First-principles data

r²SCAN+rVV10 run on V₂MoS₂Se₄ (space group P3m1) finished: lowest photon energy hν with α ≥ 10 μm⁻¹ = 1.208 eV, reflectance R at λ = 589 nm = 36.76 %, refractive index at 589 nm = 3.736, k at 589 nm = 1.096, refractive index at 193 nm = 1.339, k at 193 nm = 1.879
r²SCAN+rVV10 run on NbNiSi₃ (space group Cmmm), uniaxial strain ∥ [001]: +0.8% finished: DOS within ~0.2 eV of EF = 0.464 states/eV per atom, E_strained − E_unstrained = 0.581 meV per atom, uniaxial tensile stress (negative in compression) = 1.663 GPa
SevenNet-0 (machine-learned potential) run on CaPt₃CuB (space group P6/mmm) finished: volume per atom = 16.1 Å³ per atom
DFT (PBEsol) run on Mg₃HgS₃Se (space group Amm2), lattice fixed to that of Cd₃HgS₃Se finished: average nearest-neighbor distance = 2.525 Å, ⟨dNN⟩ (Mg site, 4-fold coordination) = 2.537 Å